DFT results

Q: What does SG4 give for ordered Cs<sub>0.5</sub>K<sub>0.5</sub>Br [R-3m, rhombohedral] (at 3 gigapascals) (remark: without LO-TO splitting)?
A: The ω<sub>max</sub>(Γ) is 147 cm-1.